Computed values

Compound & Symmetry & System & Functional & Cleavage energy [J/m²] \\
\hline
CuSnO2 & P4mm & sheet, 3 layers & r2SCAN+D3(BJ) & 0.34 \\
monoclinic GeP & C2/m & sheet, 1 layer & r2SCAN+D3(BJ) & 0.34 \\